First-principles data

When WFe4Zn (F-43m) is calculated with r2SCAN meta-GGA, the abs(m_spin) on W (SOC) is 0.93 μ_B, the abs(m_spin) on Fe (SOC) is 2.32 μ_B and the total spin magnetization with SOC is 7.75 μB per formula unit.